First-principles data

| compound | case | functional | density of states within about 0.4 eV of the Fermi level [states/eV per atom] |
|---|---|---|---|
| tetragonal Nb4N3 | Pb_{Nb} (5-fold site), 12.5% Pb | HSEsol | 0.320 |